Simulation summary

Within DFT-PBEsol, the band of the antisymmetric N-H stretch of weakly hydrogen-bonded NH2 bonded to Ga (2 modes per cell) at the reacting site before the step N-H* + SiMe3(NMe2) → N-SiMe3* + HNMe2 on GaN(10-10) surface with each top-layer Ga capped by one NH2 and each top-layer N by one H (1.0 nm² cell) (remark: not checked against measurements) is found to have an IR intensity per cell with the field normal to the surface of 0.4 km/mol.

Within PBEsol at r2SCAN's lattice, a nitrogen dopant on an oxygen site next to a carbon dopant on an oxygen site in monoclinic gallia (charge +1, at a 3-fold site of O, C1 symmetry, local vibrational mode: the 2nd highest of 2) (remark: its lab check passed, but had no case like this; may lie within the host's longitudinal optical band) is found to have a wave number within the harmonic approximation of 804 cm-1.

Within PBEsol on HSE06 geometries, a titanium dopant on a hafnium site next to a nitrogen dopant on an oxygen site in baddeleyite-type hafnium dioxide (charge +2, spin 1/2, on the O site with 3 Hf at a mean 2.08 Å, about C1 symmetry, nucleus: Hf with 6 O at 2.04 to 2.23 Å and 1 N at 2.34 Å, 2.34 Å from the atom with the most spin) (remark: hardly checked against measurements for such a metal; the isotropic part lacks core polarization) is found to have an isotropic component of the ¹⁷⁷Hf hyperfine tensor of -9.24 MHz and an axial part (A∥ − A_iso)/2 of the ¹⁷⁷Hf hyperfine tensor of -0.39 MHz.

a 3-atom Bi cluster on bare RuO2(110) (lowest form found, unreacted with the surface) was studied in RPBE (remark: the same calculation in r2SCAN+rVV10 missed its lab check; the slab's magnetism may be an artefact), where its binding energy per atom relative to isolated adatoms (positive = bound) equals 0.49 eV, its energy to remove one atom from the cluster as an isolated adatom equals 0.38 eV and its per-atom atomisation energy of the adsorbed cluster into gas-phase atoms, leaving the clean slab equals 2.20 eV.

the gas-phase dissociation MoCl4(thf)2⁻ → MoCl3(thf)2 + Cl⁻ (thf: tetrahydrofuran) was studied in ωB97M-V//ωB97X-D3(BJ) (remark: not checked against measurements), where its dissociation energy (T = 0 K) equals 2.21 eV.

Within HSE06 on r2SCAN geometries, InN (P63mc) with Se on 2.78% of the N sites (8.9×10²⁰ cm⁻³) (periodic array of neutral dopants, at the undoped r2SCAN lattice, no spin-orbit coupling) (remark: this method missed its lab check) is found to have a calculated doping-induced band gap change between the host-like band edges of -0.044 eV.

one bromine atom introduced into the amorphous Ti37Al27C36 structure (mean over cells, without zero-point energy) was studied in DFT (r2SCAN) (remark: not checked against measurements; a most stable site has a host atom moved to another place, and a lower one may have been missed; a site's energy may be too low, if the glass itself settled; the chain of hops may not join up in DFT; the glass itself settled at a site, which makes this unsure; for H in metallic glasses such barriers are mostly above the measured ones; a learned potential made the glass), where its Ea,diff equals 3.42 eV.

Within B3LYP-D4/C-PCM with no outer waters, aqueous [Y(C3H2O4)2(H2O)5]⁻ (square antiprismatic, singlet, ligand bound by 3 carboxyl O; ligand, in any protonation state: malonate) is found to have a highest harmonic frequency of 3834 cm-1.

An O atom (bonded to 3 Zr at 2.06 to 2.13 Å; 3.1 Å from the defect's centre; 5.5 Å into the amorphous Hf0.5Zr0.5O2 from the interface) at interstitial H (charge -2; spin moment 1 μB; 4.5 Å into the amorphous Hf0.5Zr0.5O2 from the interface) in a stack of amorphous Hf0.5Zr0.5O2 on amorphous SiO2 was studied in r2SCAN ΔSCF on HSE06 geometries (remark: atoms' shifts narrowly missed their lab check; one small model of the interface; the mean of any spin-split line; includes a wider rearrangement of the stack), where its O 1s CLS vs. the same atom with the defect absent equals -0.10 eV.

an extra Fe atom in fluorosilicate glass (SiOF) with 7% F (charge +1, Fermi level at mid-gap, mean over cells' lowest sites) was studied in r2SCAN+rVV10 on r2SCAN geometries (remark: not checked against measurements; the glass is a bond-switching model), where its E_sol (ref. bulk Fe) equals 2.88 eV and its insertion energy relative to an isolated Fe atom equals -2.01 eV.

Within DFT (r2SCAN), potassium hopping between interstitial positions in tetragonal Ta4N5 (space group I4/m) is found to have a net Bader charge of the K atom in the transition state of 0.60 e, a local magnetic moment on K in the transition state of 0 μB, a relaxation volume ΔV_rel at the transition state of 22.4 Å³, a nearest potassium-nitrogen distance at the transition state of 2.30 Å and a nearest potassium-tantalum distance at the transition state of 2.90 Å.

Within optB88-vdW//rev-vdW-DF2, NO adsorbed on Mo(110) precovered with 1.7 PhEt per nm² (1.75 nm² cell, PhEt: ethylbenzene) (remark: the same calculation in rev-vdW-DF2 missed its lab check on clean surfaces; the search may have missed a lower arrangement of the layer; the clean surface's cell may differ in width) is found to have a weakening of adsorption relative to the clean surface (positive if weaker) of -0.10 eV.

the aqueous cleavage of the Si-O bond of Si(OH)3-OGa(OH)2(H2O) (a cluster model of a silicate of Ga) by HF with H3O⁺ (3 further explicit waters, etchant at 1 mol/L, its parts already together, associative path) was studied in ωB97M-V/C-PCM//B3LYP-D4 (remark: this method missed its lab check; the change with temperature is unreliable; the metal has fewer neighbors than in many solids, so may react far more easily than its film; the metal may hold too few waters; forms with a further bridge, which can be much lower, were left out), where its base-10 logarithm of the per-bond Eyring rate in s⁻¹ at 80 °C and a pre-associated etchant concentration of 1 mol L⁻¹ equals 3.3.

A cadmium dopant on a zirconium site in hexagonal ZrB2 (zirconium diboride) (space group P6/mmm) (rich limits set by the pure elements or spontaneous vacancies, ignoring other compounds) was studied in optB86b-vdW on r2SCAN geometries (remark: not checked against measurements; may not be converged with the cell's size), where its defect formation energy of dissolved Cd, Zr-rich chemical potentials, bulk Cd reference equals 5.58 eV and its defect formation energy of dissolved Cd, B-rich chemical potentials, bulk Cd reference equals 2.42 eV.

Co on Ti's site in anatase TiO2 (space group I41/amd) (charge -2, spin 3/2, about C2 symmetry, nucleus: Co with 6 O at 2.02 to 2.13 Å, part of the defect and with the most spin) was studied in PBEsol on HSE06 geometries (remark: not checked against measurements; another electronic state than HSE06's), where its quadrupolar coupling constant CQ of ⁵⁹Co equals 77.3 MHz.

Within DFT (r2SCAN), H interstitial at the 90° Shockley partial dislocation in cubic C (carbon) (space group Fd-3m) (Burgers vector 1/6⟨112⟩, line along ⟨110⟩, glide plane (111), core structure: glide set, with the double-period reconstruction, one defect per 10.1 Å of line) is found to have a dNN(H) at the dislocation core, q = 0 of 1.19 Å, a net atomic charge of H at the dislocation core from Löwdin population analysis, charge state 0 of 0.19 e, a Hirshfeld-projected atomic moment of hydrogen at the dislocation core for defect charge 0 of 0.05 μB, a lowest-energy site to core center distance (q = 0) of 1.7 Å and an excess Voronoi volume, in the undecorated dislocation core, of the lowest-energy site for defect charge 0 of 7.6 %.